Computed values

At the r2SCAN+rVV10 level, the reaction O-SiH2(NEt2)* + N2H4 → O-SiH2(NHNH2)* + HNEt2 (co-reactant's ligand exchange; following O-H* + SiH2(NEt2)2 → O-SiH2(NEt2)* + HNEt2; the grafted Si is bonded to one O of the surface) on α-cristobalite SiO$_2$(101) with a single-silanol surface concentration of 4.9 × 10¹⁴ cm⁻² (1.63 nm² supercell) shows a ZPE contribution to E$_a$ (from the adsorbed state) of -0.03 eV, a change in zero-point energy from the separated reactants to the transition state of 0.07 eV, a ZPE correction to the pre-reaction adsorption energy of 0.10 eV and a vibrational zero-point energy of the separated products relative to the separated reactants of 0.06 eV. At the r2SCAN+rVV10 level, the reaction O-H* + O-AlMe(OiPr)* → (O)2Al(OiPr)* + CH4 (later ligand exchange; following O-H* + AlMe2(OiPr) → O-AlMe(OiPr)* + CH4; the grafted Al is bonded to one O and one OH of the surface) on Si(100)-(2×1) fully terminated by H–Si–Si–OH dimers, all oriented the same way along the row (1.18 nm² supercell) shows a zero-point-energy contribution to the activation barrier of -0.11 eV and a ZPE change from reactants to separated products of -0.03 eV. According to r2SCAN+rVV10, the etch step NF3(g) → F (on 2 Zr) + NF2 (near the surface, with no covalent bond to it) (NF3 breaking its N-F bond) on clean m-ZrO$_2$(001) (1.07 nm² surface cell) (remark: the surface is metastable, as it has a lower form) has a ΔE$_{ZPE}$ for the barrier measured from the adsorbed state of -0.03 eV, a ZPVE correction to the saddle-point energy relative to isolated reactants of -0.01 eV, a ZPE correction to the adsorption energy before reaction of 0.02 eV and a ZPVE correction to ΔE$_{rxn}$ (product relative to separated reactants) of -0.03 eV. At the r2SCAN+rVV10 level, the etch step F2(g) → F (on a further Ge and a further Ge) + F (on the site's neighbour Ge), with the surface's Ge-Ge parted (the first reaction of F2 near the Si-Ge back bond of (*Ge)(*GeF)(*Si)SiF) on F-terminated Si$_{0.5}$Ge$_{0.5}$(100)-(2×1) with one F per dimer atom (near the site: one Ge that starts bonded to Si at 2.39, Ge at 2.44, Ge at 2.44 and Ge at 2.45 Å, 1.22 nm² cell) (remark: one random arrangement of the alloy) shows a zero-point vibrational energy (ZPVE) correction to the barrier height from the adsorbed state of -0.02 eV, a ΔE$_{ZPE}$ of the transition state vs. separated reactants of 0.00 eV, a zero-point energy correction to the adsorption energy prior to reaction of 0.02 eV and a ZPE correction to ΔE$_{rxn}$ (product relative to separated reactants) of 0.03 eV. At the r2SCAN+rVV10 level, the etch step (*N)3SiF + HF(g) + NH3(g) → (*N)2SiF2 + *NH + NH3(g) (HF breaking the Si-N back bond, with NH3 as the proton's relay) on (10$\bar{1}$0)-oriented β-Si$_3$N$_4$ covered by NH$_2$ and NH species at respective areal densities of 4.5 and 4.5 per nm² (1.32 nm² surface cell) shows a zero-point vibrational energy (ZPVE) correction to the barrier height from the adsorbed state of 0.02 eV, a ΔE$_{ZPE}$ of the transition state vs. separated reactants of 0.16 eV, an E$_{coads}$(with ZPE) − E$_{coads}$(without ZPE) for both molecules before reaction of 0.14 eV and a vibrational zero-point energy of the separated products relative to that of the separated reactants of 0.12 eV. According to r2SCAN+rVV10, the reaction NH2* → NH* + H* (decomposition of an adsorbed fragment; the group's H moves to a surface Ge atom that is two bonds from its site, and its N atom bonds to a surface Ge atom that is bonded to its site) at neighbouring atoms of two dimers in one row (Ge-NH2 and Ge-H) on otherwise clean Ge(001)-(2×1) surface (2.56 nm² surface cell) has a zero-point vibrational energy correction to the barrier height of -0.15 eV.